According to HISS, V_Si near the nitrided SiO2/4H-SiC interface on the polar faces (6.4 Å into the 4H-SiC from interface 2, the C face, (000-1), of 4H-SiC against nitrided SiO2, at a site bonded to 4 C) (remark: one site in one model; the defect moves or rebonds away from this site; the same calculation in HSE06 missed its lab check) has a +2/+1 trap level above the valence band edge of 4H-SiC of 1.52 eV, a +1/0 trap level above the valence band edge of 4H-SiC of 2.30 eV and a 0/-1 trap level above the valence band edge of 4H-SiC of 1.95 eV.